DFT results

When RbKFe2Cl8 [C2/m] is calculated with r²SCAN+U+rVV10, the E(VB) − E(VB−1) in the spin channel of the valence-band maximum is 0.01 eV.

When Mn4CrF10 [R-3m] is calculated with r²SCAN+U, the E(VB) − E(VB−1) in the spin channel of the valence-band maximum is 0.20 eV.